Simulation summary

* hexagonal BN, C_{B}-V_{B}, at the measured lattice, charge -1, spin 1/2, about Cs symmetry, nucleus: B with 3 N at 1.39 to 1.47 Å, 1.39 Å from the atom with the most spin: HSE06 (remark: in a test radical the isotropic part was over 25% off the all-electron value) isotropic component of the boron-11 hyperfine interaction -8.58 MHz, dipolar hyperfine coupling T of ¹¹B (A∥ = a_iso + 2T) 3.39 MHz